According to rev-vdW-DF2//r²SCAN+rVV10, bis(cyclopentadienyl)cobalt adsorbed on a full inhibitor layer of acetic acid (bound by AcOH → C2H3O2* + ½ H2; 7.6 per nm²), less one molecule per cell, on bare Ru(0001) slab (1.57 nm² cell) (remark: not checked against measurements) has a molecular adsorption energy (negative if bound) of -0.34 eV.